First-principles data

According to r²SCAN, a neutral Cd vacancy (V_Cd) (site 1 of 4) in Cd1 S1 Se1 Zn1 (space group Pm, No. 6) (calculated in a cell of 32 atoms) has an average nearest-neighbor outward relaxation at the defect site of -0.163 Å and a largest host-atom relaxation distance of 0.216 Å. At the r²SCAN level, a neutral Zn vacancy in Pt5Pd2Zn (space group C2/m) (32-atom cell, from the pure elements) shows a ΔEf of 2.2 eV. According to MS0, S1 Se1 Y1 (space group P1, No. 1) has a volume of 25 Å³/atom. According to GGA-PBEsol, Co5 Rh2 Ru3 (space group P3m1, No. 156) (remark: doubtful) has a N(E) within ~0.4 eV of EF of 1.144 states/eV per atom, a spin polarization near EF of -6.84 % and a highest spin moment of any atom of 1.747 Bohr magnetons. At the HSE level, the (010) Cd3 Se1 Te4 Zn2 surface (space group Imm2, No. 44) (6.6 Å thick layer) shows a calculated direct band gap of 1.968 eV. At the PBEsol+DMFT level, the (101̄0) Al1 Fe3 surface (space group P6₃/mmc, No. 194) (8.8 Å thick layer) shows a calculated E_gap of 0.0 eV. In experiments on bulk Al1 Fe3 (Fm-3m), the band gap is 0 eV (metallic, no gap). At the r²SCAN level, a neutral Hf vacancy (V_Hf) in Al2 Co3 Hf1 (space group P3̄m1, No. 164) (calculated in a cell of 36 atoms) (remark: doubtful) shows a N(E) within ~0.4 eV of EF of 0.462 states/eV per atom, a spin polarization near EF of 23.54 %, a net spin magnetisation per cell of 7.092 Bohr magnetons and a highest spin moment of any atom of 1.427 Bohr magnetons. At the GGA-PBEsol level, the (010) O2 Pd1 Rb2 surface (space group Immm, No. 71) (12.3 Å thick layer) shows a calculated E_gap of 0.7 eV. At the GGA-PBEsol level, HfZr2AlN (space group Cmcm) shows a K0 of 149 GPa. According to r²SCAN+D3(BJ), the (001) Rh6 Ti5 V1 surface (space group Immm, No. 71) (12.1 Å thick layer) has a N(E) within ~0.2 eV of EF of 0.780 states/eV per atom. At the HSE level, Al6 Co6 Li6 Nb4 Ta1 V1 (space group P1, No. 1) shows an electron effective mass m* of 1.50 mₑ. According to r²SCAN, a Bi dopant on a Te site (Bi_Te) (site 1 of 3) in a sheet of Te3 V2 (8.33% Bi-doped) has a distance between the outermost atomic planes of 4.745 Å, an avg. dopant–NN distance (3 neighbors) of 2.834 Å and an areal strain based on area per atom of -1.237 %.